## AlS4ScZn in #74, at 300 K
DFT (r2SCAN) results
median free path (heat carriers): 110 nm
median speed (heat carriers): 3.5 km/s
median lifetime (heat carriers): 29 ps

## Ga2In6O8Pt in #225, conduction electrons
HSE06 + SOC results
highest power factor over relaxation time (300 K): 1.6 ×10¹⁰ W/(m K² s)
highest power factor over relaxation time (600 K): 4.5 ×10¹⁰ W/(m K² s)
highest power factor over relaxation time (900 K): 8.2 ×10¹⁰ W/(m K² s)

## BiSbTe in #62, conduction electrons
r2SCAN + SOC results
remark: The undoped crystal's own electrons and holes change the coefficient by 10 μV/K or more up to 10²⁰ per cm³ at 300 K, up to 10²⁰ at 600 K and up to 10²⁰ at 900 K, and the second set's often at heavier doping and lower temperature too. Those values hang on the overlap, and on giving electrons and holes the same relaxation time. r2SCAN can close a real gap. HSE06 gives these bands no gap
highest power factor over relaxation time (300 K): 11 ×10¹⁰ W/(m K² s)
highest power factor over relaxation time (600 K): 35 ×10¹⁰ W/(m K² s)
highest power factor over relaxation time (900 K): 56 ×10¹⁰ W/(m K² s)

## chalcopyrite AgInS2 in I-42d, at 300 K
DFT (r2SCAN) results
lattice thermal conductivity: 0.95 W/(m K)
isotopically pure lattice thermal conductivity: 0.95 W/(m K)
lattice thermal conductivity in 100 nm grains: 0.72 W/(m K)
lattice thermal diffusivity: 0.61 mm²/s
isochoric heat capacity: 1.56 MJ/(m³ K)
heat capacity weighted anharmonic linewidth percent of frequency: 3.1

## anti-Ruddlesden-Popper OSb2Sr4 in #139
r2SCAN and r2SCAN+rVV10 results
electronic permittivity: 7.20
refractive index: 2.68
birefringence: 0.099
reflectance below the gap: 0.209
electronic polarisability: 34.0 Å³ per formula unit
highest polar longitudinal frequency: 348 cm-1

## glaserite-type K3O8V2Y
DFT (r2SCAN) results
remark: without LO-TO splitting
highest zone-center phonon: 965 cm-1

## Ba4F14Zn3 in #189, conduction electrons
HSE06 + SOC results
Seebeck coefficient at 900 K (doping 1e+18 per cm³): -563 μV/K
Seebeck coefficient at 900 K (doping 1e+19 per cm³): -366 μV/K
Seebeck coefficient at 900 K (doping 1e+20 per cm³): -179 μV/K

## Ag4Bi3InS8 in #166, mobile holes (h⁺)
r2SCAN + SOC results
remark: The undoped crystal's own electrons and holes change the coefficient by 10 μV/K or more up to 10²⁰ per cm³ at 300 K, up to 10²¹ at 600 K and up to 10²¹ at 900 K, and the second set's often at heavier doping and lower temperature too. Those values hang on the overlap, and on giving electrons and holes the same relaxation time. r2SCAN can close a real gap. HSE06 gives these bands a gap of 0.06 eV
Seebeck coefficient at 900 K (doping 1e+18 per cm³): 52 μV/K
Seebeck coefficient at 900 K (doping 1e+19 per cm³): 56 μV/K
Seebeck coefficient at 900 K (doping 1e+20 per cm³): 90 μV/K
Seebeck coefficient at 900 K (doping 1e+21 per cm³): 125 μV/K

## BeCd3Te4 in #121
r2SCAN+rVV10 results
percent change of axes for 1 percent of volume (a): 0.33
percent change of axes for 1 percent of volume (c): 0.34

## rock-salt ScS in Fm-3m, S 2p core level, reference: 2H-TaS2, in space group 194
DFT (r2SCAN) results
binding energy from the Fermi level: 163.15 eV
binding energy shift: 2.34 eV
initial state part of the shift: 2.04 eV
screening part of the shift: 0.29 eV

## Mg2TaVO6 in R3
r2SCAN+U results
spontaneous polarisation: 75.7 μC/cm²
switching barrier upper bound: 63.7 meV/atom

## B3CrO9Sr3 in #148
r2SCAN+U results
rms displacement along one axis at 298 K (Sr): 0.079 Å
rms displacement along one axis at 298 K (Cr): 0.063 Å
rms displacement along one axis at 298 K (B): 0.073 Å
rms displacement along one axis at 298 K (O): 0.084 Å

## GeInSe in #166
HSE06 + SOC results
undoped carriers of each sign (600 K): 6.2e+15 per cm³
undoped carriers of each sign (900 K): 1.3e+17 per cm³

## Cd3S2Se in #43
DFT (r2SCAN) results
refractive indices for light polarised (along a): 2.415
refractive indices for light polarised (along b): 2.412
refractive indices for light polarised (along c): 2.416

## NaGe3P3 in Pmc21
DFT (r2SCAN) results
vibrational free energy (50 K): 40 meV/atom
vibrational free energy (100 K): 37 meV/atom
vibrational free energy (200 K): 21 meV/atom
vibrational free energy (298 K): -4 meV/atom
vibrational free energy (600 K): -123 meV/atom
vibrational free energy (1000 K): -340 meV/atom

## K6MnTe4 in #186
r2SCAN+rVV10 and HSE06 results
strongest infrared line: 114 cm-1
strongest infrared line's intensity: 200 km/mol
total infrared intensity: 977 km/mol
highest polar longitudinal frequency: 189 cm-1